{"compound": "zinc-blende GaAs", "space_group": "F-43m, #216", "system": "(Sn_Ga + Hᵢ) complex, trigonal C_3v center, charge q = 0", "method": "PBEsol at r²SCAN's lattice", "bond length r(H–Sn) at the defect centre (64-site cell, one-point Brillouin-zone sampling) [Å]": 1.843}